Simulation summary

Si, aluminum–selenium complex (Al_Si–Se_Si), charge 0, spin 1/2, about C3v symmetry, nucleus: Si with 4 Si at 2.36 Å, 4.5 Å from the atom with the most spin, mean of 3 alike by DFT-HSE06 (remark: probably depends on the cell's size; the isotropic part lacks core polarization) → isotropic ²⁹Si hyperfine coupling a -8.70 MHz, axial ²⁹Si hyperfine coupling b (A∥ = a + 2b) 0.06 MHz